First-principles data

Compound	Symmetry	Case	Functional	Strain energy per atom [meV atom⁻¹]	Mean in-plane normal stress in the tension-positive convention [GPa]
orthorhombic ordered CdSe0.6Te0.4	No. 44	ε_biax = +1.6% in the (010) plane, all other strains zero	bond-order (force field)	4.864	1.567